First-principles data

r²SCAN+rVV10 on rescaled r²SCAN geometries predicts that P at a vacancy trap on the Al sublattice of RuAl (Pm-3m, No. 221) (P with 8 Ru and 6 Al neighbors) (remark: not checked against measurements; the lone vacancy reconstructs, with one Ru atom moved from its own site to a site of Al) has a binding energy of interstitial phosphorus to the vacancy excluding ZPE (positive for attraction) of 7.05 eV and an E_b(P–vacancy) for interstitial P (positive = bound, incl. r²SCAN ZPE) of 7.10 eV.